Computed values

the reactant complex of the gas-phase abstraction ZrF4 + CH3 → ZrF3 + CH3F, doublet; PW6B95-D3(BJ)//ωB97X-D3(BJ) (remark: not checked against measurements); relative enthalpy at 298 K (vs. separated reactants): -20.0 kJ mol⁻¹
reactant complex of the gas-phase oxidative addition Rh(acac)(CO) + N2H4 → Rh(acac)(NH2)2(CO), singlet; acac: acetylacetonate; ωB97M-V//ωB97X-D3(BJ) (remark: not checked against measurements); relative enthalpy at 298 K (vs. separated reactants): -163.7 kJ mol⁻¹
product complex of the gas-phase protolysis Rh(MeCp)(chd) + HCl → Rh(chd)Cl + MeCpH, singlet; MeCpH: 1-methylcyclopentadiene, chd: 1,3-cyclohexadiene; r²SCAN-D4//ωB97X-D3(BJ) (remark: not checked against measurements); relative enthalpy at 298 K (vs. separated reactants): -28.8 kJ mol⁻¹
pre-reaction complex of the gas-phase reaction WCl<sub>5</sub> + SiH(NH<sub>2</sub>)<sub>3</sub> → WHCl<sub>4</sub> + SiCl(NH<sub>2</sub>)<sub>3</sub>, doublet; second reactant: a molecular model of a hydride on nitride; surface modeled: silicon nitride; PBE0-D3(BJ)//ωB97X-D3(BJ) (remark: not checked against measurements; strong spin-orbit coupling is left out); relative enthalpy at 298 K (vs. separated reactants): -118.3 kJ mol⁻¹
product complex of the gas-phase protolysis Rh(CH2CHCH2)3 + (CH3)3CNH2 → Rh((CH3)3CNH)(CH2CHCH2)2 + CH3CHCH2, singlet spin state; ωB97M-V//ωB97X-D3(BJ) (remark: not checked against measurements); relative enthalpy at 298 K (vs. separated reactants): 51.7 kJ mol⁻¹
product complex of the gas-phase reaction Hf(CH3)2Cp2 + HOSiH2OSiH2OH → Hf(OSiH2OSiH2OH)(CH3)2Cp + CpH, singlet; second reactant: a molecular model of a pair of neighbouring silanols; surface modeled: silica; PBE0-D3(BJ)//ωB97X-D3(BJ) (remark: not checked against measurements); relative enthalpy at 298 K (vs. separated reactants): -45.7 kJ mol⁻¹
entrance-channel complex of the gas-phase Pt(CH<sub>3</sub>)<sub>2</sub> + HCl → PtH(CH<sub>3</sub>)<sub>2</sub>Cl oxidative addition, singlet spin state; ωB97M-V//ωB97X-D3(BJ) (remark: not checked against measurements); relative enthalpy at 298 K (vs. separated reactants): -34.4 kJ mol⁻¹
pre-reaction complex of the gas-phase reaction C<sub>6</sub>H<sub>5</sub>NH<sub>2</sub> + Si(OCH<sub>3</sub>)(OSiH<sub>3</sub>)<sub>3</sub> → Si(OH)(OSiH<sub>3</sub>)<sub>3</sub> + C<sub>6</sub>H<sub>5</sub>NHCH<sub>3</sub>, singlet; second reactant: a molecular model of a methoxy group; surface modeled: silica; r²SCAN-D4//ωB97X-D3(BJ) (remark: not checked against measurements); relative enthalpy at 298 K (vs. separated reactants): -28.6 kJ mol⁻¹
intermediate in the gas-phase ligand-exchange reaction NbCl<sub>5</sub> + Al(C<sub>2</sub>H<sub>5</sub>)<sub>3</sub> → Nb(C<sub>2</sub>H<sub>5</sub>)Cl<sub>4</sub> + Al(C<sub>2</sub>H<sub>5</sub>)<sub>2</sub>Cl, singlet, both breaking and forming bonds present; PBE0-D3(BJ)//ωB97X-D3(BJ) (remark: not checked against measurements); relative enthalpy at 298 K (vs. separated reactants): -85.1 kJ mol⁻¹
an intermediate of the gas-phase ligand exchange AlCl3 + BH3 → AlHCl2 + BH2Cl, singlet, with both the old and the new bonds; r²SCAN-D4//ωB97X-D3(BJ) (remark: not checked against measurements); relative enthalpy at 298 K (vs. separated reactants): -89.9 kJ mol⁻¹
prereaction complex for the ligand exchange RhCl(CO)<sub>2</sub>(g) + SiH<sub>2</sub>I<sub>2</sub>(g) → RhI(CO)<sub>2</sub>(g) + SiH<sub>2</sub>ClI(g), singlet spin state; PBE0-D3(BJ)//ωB97X-D3(BJ) (remark: not checked against measurements); relative enthalpy at 298 K (vs. separated reactants): -92.7 kJ mol⁻¹
post-reaction complex of the gas-phase protolysis Rh(CH<sub>2</sub>CHCH<sub>2</sub>)(CO)<sub>2</sub> + HCl → RhCl(CO)<sub>2</sub> + CH<sub>3</sub>CHCH<sub>2</sub>, singlet spin state; PBE0-D3(BJ)//ωB97X-D3(BJ) (remark: not checked against measurements); relative enthalpy at 298 K (vs. separated reactants): -88.6 kJ mol⁻¹
product complex of the gas-phase reaction Hf(CH3O)(MeCp)2(CH3) + HOSiH2OSiH2OH → Hf(OSiH2OSiH2OH)(MeCp)2(CH3) + CH3OH, singlet; second reactant: a molecular model of a pair of neighbouring silanols; surface modeled: silica; PW6B95-D3(BJ)//ωB97X-D3(BJ) (remark: not checked against measurements); relative enthalpy at 298 K (vs. separated reactants): -81.5 kJ mol⁻¹
product complex of the vapor-phase ligand redistribution IrF<sub>6</sub> + AlH(CH<sub>3</sub>)<sub>2</sub> → IrHF<sub>5</sub> + Al(CH<sub>3</sub>)<sub>2</sub>F, quartet state; r²SCAN-D4//ωB97X-D3(BJ) (remark: not checked against measurements; strong spin-orbit coupling is left out); relative enthalpy at 298 K (vs. separated reactants): -452.4 kJ mol⁻¹
product complex of the gas-phase reaction Si(CH3)3(NHSi(CH3)3) + Si(OH)(OSiH3)3 → Si(OH)(CH3)3 + Si(CH3)3(NHSi(OSiH3)3), singlet; second reactant: a molecular model of a lone silanol; surface modeled: silica; ωB97M-V//ωB97X-D3(BJ) (remark: not checked against measurements); relative enthalpy at 298 K (vs. separated reactants): -46.0 kJ mol⁻¹
product complex of the vapor-phase ligand redistribution TaI<sub>5</sub> + Al(C<sub>2</sub>H<sub>5</sub>)<sub>3</sub> → Ta(C<sub>2</sub>H<sub>5</sub>)I<sub>4</sub> + Al(C<sub>2</sub>H<sub>5</sub>)<sub>2</sub>I, singlet spin state; PBE0-D3(BJ)//ωB97X-D3(BJ) (remark: not checked against measurements); relative enthalpy at 298 K (vs. separated reactants): -115.6 kJ mol⁻¹
MoF<sub>6</sub>···HN(CH<sub>3</sub>)<sub>2</sub> reactant complex on the gas-phase protonolysis pathway to Mo(N(CH<sub>3</sub>)<sub>2</sub>)F<sub>5</sub> + HF, singlet spin state; r²SCAN-D4//ωB97X-D3(BJ) (remark: not checked against measurements); relative enthalpy at 298 K (vs. separated reactants): -76.7 kJ mol⁻¹
the reactant complex of the gas-phase reaction HfI4 + C6H5OH → Hf(OC6H5)I3 + HI, singlet; second reactant: a molecular model of a phenolic hydroxyl; surface modeled: an oxidised carbon mask, or a resist; ωB97M-V//ωB97X-D3(BJ) (remark: not checked against measurements); relative enthalpy at 298 K (vs. separated reactants): -57.1 kJ mol⁻¹
protonolysis intermediate (RhF<sub>6</sub> + HI → RhF<sub>5</sub>I + HF, gas phase), quartet, whose only reacting bonds are the old Rh-F and the new H-F; ωB97M-V//ωB97X-D3(BJ) (remark: not checked against measurements); relative enthalpy at 298 K (vs. separated reactants): -290.2 kJ mol⁻¹
the product complex of the gas-phase ligand exchange TaF5 + Zn(C2H5)2 → Ta(C2H5)F4 + Zn(C2H5)F, singlet; r²SCAN-D4//ωB97X-D3(BJ) (remark: not checked against measurements); relative enthalpy at 298 K (vs. separated reactants): -66.1 kJ mol⁻¹
reactant complex of the gas-phase reaction CH3C(O)OH + Si(NH2)4 → NH3 + Si(NH2)3(OC(O)(CH3)), singlet; second reactant: a molecular model of an amino group; surface modeled: silicon nitride; PBE0-D3(BJ)//ωB97X-D3(BJ) (remark: not checked against measurements); relative enthalpy at 298 K (vs. separated reactants): -51.4 kJ mol⁻¹
reactant complex of the gas-phase reaction Al(CH3CH(CH3)O)(CH3)2 + Si(OH)2(OSiH3)2 → Al(OSi(OH)(OSiH3)2)(CH3)2 + CH3CH(CH3)OH, singlet; second reactant: a molecular model of a geminal silanol; surface modeled: silica; PBE0-D3(BJ)//ωB97X-D3(BJ) (remark: not checked against measurements); relative enthalpy at 298 K (vs. separated reactants): -108.6 kJ mol⁻¹
reactant complex (RC) of the protolysis ZrF<sub>4</sub>(g) + CH<sub>3</sub>OH(g) → Zr(CH<sub>3</sub>O)F<sub>3</sub>(g) + HF(g), singlet spin state; ωB97M-V//ωB97X-D3(BJ) (remark: not checked against measurements); relative enthalpy at 298 K (vs. separated reactants): -82.1 kJ mol⁻¹
the reactant complex of the gas-phase reaction Al(CH3)3 + SiH3OH → Al(OSiH3)(CH3)2 + CH4, singlet; second reactant: a molecular model of a lone silanol, in its smallest model; surface modeled: silica; PBE0-D3(BJ)//ωB97X-D3(BJ) (remark: not checked against measurements); relative enthalpy at 298 K (vs. separated reactants): -64.8 kJ mol⁻¹
prereaction complex for the ligand exchange IrF<sub>6</sub>(g) + BCl<sub>3</sub>(g) → IrClF<sub>5</sub>(g) + BCl<sub>2</sub>F(g), quartet state; PW6B95-D3(BJ)//ωB97X-D3(BJ) (remark: not checked against measurements; strong spin-orbit coupling is left out); relative enthalpy at 298 K (vs. separated reactants): 16.6 kJ mol⁻¹
the product complex of the gas-phase reaction Si(CH3)3(NHSi(CH3)3) + Si(OH)(NH2)3 → Si(CH3)3(OSi(NH2)3) + Si(CH3)3(NH2), singlet; second reactant: a molecular model of a silanol on nitride; surface modeled: silicon nitride; PBE0-D3(BJ)//ωB97X-D3(BJ) (remark: not checked against measurements); relative enthalpy at 298 K (vs. separated reactants): -82.5 kJ mol⁻¹
product complex of the vapor-phase ligand redistribution ZrCl<sub>4</sub> + AlI<sub>3</sub> → ZrCl<sub>3</sub>I + AlClI<sub>2</sub>, singlet spin state; r²SCAN-D4//ωB97X-D3(BJ) (remark: not checked against measurements); relative enthalpy at 298 K (vs. separated reactants): -75.4 kJ mol⁻¹
the reactant complex of the gas-phase oxidative addition Ru(CO)4 + SiH2Cl2 → RuH(SiHCl2)(CO)4, singlet; ωB97M-V//ωB97X-D3(BJ) (remark: not checked against measurements); relative enthalpy at 298 K (vs. separated reactants): -32.5 kJ mol⁻¹
product complex of the vapor-phase ligand redistribution HfF<sub>4</sub> + Al(CH<sub>3</sub>)<sub>3</sub> → Hf(CH<sub>3</sub>)F<sub>3</sub> + Al(CH<sub>3</sub>)<sub>2</sub>F, singlet spin state; r²SCAN-D4//ωB97X-D3(BJ) (remark: not checked against measurements); relative enthalpy at 298 K (vs. separated reactants): -139.7 kJ mol⁻¹
pre-reaction complex of the gas-phase addition MoO<sub>2</sub>Br<sub>2</sub> + N<sub>2</sub>H<sub>4</sub> → MoO(NH<sub>2</sub>NH)(OH)Br<sub>2</sub>, singlet spin state; PW6B95-D3(BJ)//ωB97X-D3(BJ) (remark: not checked against measurements); relative enthalpy at 298 K (vs. separated reactants): -76.7 kJ mol⁻¹
intermediate in the gas-phase ligand-exchange reaction MoOCl<sub>4</sub> + Al(CH<sub>3</sub>)<sub>3</sub> → MoO(CH<sub>3</sub>)Cl<sub>3</sub> + Al(CH<sub>3</sub>)<sub>2</sub>Cl, singlet, both breaking and forming bonds present; ωB97M-V//ωB97X-D3(BJ) (remark: not checked against measurements); relative enthalpy at 298 K (vs. separated reactants): -40.5 kJ mol⁻¹
reactant complex (RC) of the protolysis WO<sub>2</sub>Cl<sub>2</sub>(g) + N<sub>2</sub>H<sub>4</sub>(g) → WO<sub>2</sub>(NH<sub>2</sub>NH)Cl(g) + HCl(g), singlet spin state; PBE0-D3(BJ)//ωB97X-D3(BJ) (remark: not checked against measurements); relative enthalpy at 298 K (vs. separated reactants): -97.4 kJ mol⁻¹